DFT results

* KSi [I4_1/acd]: r2SCAN electron occupation of the 3p subshell per potassium atom 6.0, centre of gravity of the occupied K 3p states with respect to the top of the valence band -14.79 eV, electron occupation of the 3p subshell per silicon atom 3.1, centre of gravity of the occupied Si 3p states with respect to the top of the valence band -1.67 eV
* Cs3Ce2AcTe6 [C2/m]: r2SCAN+rVV10 electron occupation of the 5f subshell per actinium atom 0.4, centre of gravity of the occupied Ac 5f states with respect to the top of the valence band -2.78 eV, electron occupation of the 5s subshell per tellurium atom 1.7, centre of gravity of the occupied Te 5s states with respect to the top of the valence band -10.43 eV, electron occupation of the 5p subshell per tellurium atom 4.8, centre of gravity of the occupied Te 5p states with respect to the top of the valence band -1.90 eV
* KTlTiF6 [P312]: r2SCAN electron occupation of the 3d subshell per titanium atom 1.7, centre of gravity of the occupied Ti 3d states with respect to the top of the valence band -3.58 eV, electron occupation of the 2p subshell per fluorine atom 5.6, centre of gravity of the occupied F 2p states with respect to the top of the valence band -2.44 eV
* C16H13BrO2 [Cc]: r2SCAN+rVV10 electron occupation of the 2p subshell per carbon atom 2.7, centre of gravity of the occupied C 2p states with respect to the top of the valence band -5.45 eV, electron occupation of the 1s subshell per hydrogen atom 0.7, centre of gravity of the occupied H 1s states with respect to the top of the valence band -5.93 eV, electron occupation of the 2p subshell per oxygen atom 4.2, centre of gravity of the occupied O 2p states with respect to the top of the valence band -4.51 eV
* K2LiLuSb2 [Ibam]: r2SCAN+rVV10 electron occupation of the 3p subshell per potassium atom 6.0, centre of gravity of the occupied K 3p states with respect to the top of the valence band -14.59 eV, electron occupation of the 5d subshell per lutetium atom 2.0, electron occupation of the 4f subshell per lutetium atom 14, centre of gravity of the occupied Lu 4f states with respect to the top of the valence band -4.85 eV, electron occupation of the 5s subshell per antimony atom 1.6
* BaInF5 [P2_1/c]: r2SCAN electron occupation of the 5p subshell per barium atom 5.9, centre of gravity of the occupied Ba 5p states with respect to the top of the valence band -8.14 eV, electron occupation of the 5s subshell per indium atom 0.4, centre of gravity of the occupied In 5s states with respect to the top of the valence band -3.84 eV, electron occupation of the 5p subshell per indium atom 0.5, centre of gravity of the occupied In 5p states with respect to the top of the valence band -2.22 eV
* Sc4Np4O11 [Pm]: r2SCAN+U electron occupation of the 3d subshell per scandium atom 1.2, centre of gravity of the occupied Sc 3d states with respect to the top of the valence band -5.58 eV, electron occupation of the 6d subshell per neptunium atom 1.3, centre of gravity of the occupied Np 6d states with respect to the top of the valence band -5.36 eV, electron occupation of the 5f subshell per neptunium atom 4.2, centre of gravity of the occupied Np 5f states with respect to the top of the valence band -1.40 eV
* Ca4GdO(BO3)3 [Cm]: r2SCAN electron occupation of the 2p subshell per oxygen atom 5.1, centre of gravity of the occupied O 2p states with respect to the top of the valence band -2.30 eV